formula; symmetry; case; functional; remark; result
NbWMo2; P4/mmm; neutral H interstitial, 32-atom cell; HSE06; -; density of states N(E) averaged over approximately E_F ± 0.4 eV 0.379 states/eV per atom
MgYCo2Cu2; Imm2; -; SevenNet-l3i5 (machine-learned potential); -; "Hill shear modulus 44.75 GPa; Young's modulus E in the Hill approximation 118.7 GPa; highest zone-center phonon frequency of the computed cell 290.3 cm⁻¹; Poisson's ratio (Hill) 0.326; longitudinal wave speed c_L in a polycrystal 5.107 km s⁻¹; transverse wave speed c_T in a polycrystalline solid 2.594 km s⁻¹"
Ge3Se12SiSn2; P1, #1; -; HSE06; -; average distance d_avg from Si to the 4 nearest atoms 2.280 Å
Cd4MgSeTe4; Cm, #8; substitutional S on the Te site (S_Te) (site 1 of 4), on 1 of 12 sublattice sites; DSH; -; "calculated largest energy gap near the Fermi level 1.995 eV; calculated energy separation between the highest filled and lowest empty states 1.995 eV"
(1 1 0) GeSi2 surface; I41/amd, #141; H-terminated 6.9 Å slab; r2SCAN; -; ionization potential 5.34 eV
Co8FeS8; Fm-3m, #225; neutral Co-on-S antisite defect (Co_S) (5-fold site), relative to the pure elements, supercell of 34 atoms; r2SCAN; doubtful; defect formation energy 4.19 eV
L10 NiFe; P4/mmm; (110) surface, 5.2 Å film; PBEsol; -; work function 4.77 eV
Ba2BiH2Mg2Sb; P21/m, #11; -; WC; -; cell volume per atom 25.1 Å3/atom
ZrMo2Se6; P-31c; -; optB88-vdW; -; calculated energy gap 0.00 eV
S4ScTa; P2/m, #10; -; r2SCAN+D3(BJ); -; "calculated largest energy gap near the Fermi level 0.295 eV; calculated energy separation between the highest filled and lowest empty states 0.295 eV"
CmO2; Fm-3m, #225; substitutional Y on the Cm site (Y_Cm), on 1 of 8 sublattice sites; PBEsol; doubtful; "density of states N(E) averaged over approximately E_F ± 0.4 eV 0.610 states/eV per atom; spin polarization around the Fermi energy 100 %"
(1 0 0) AsBa2BiHg surface; Cmc21, #36; 9.5 Å thick film; HSE12; -; calculated energy gap 0.79 eV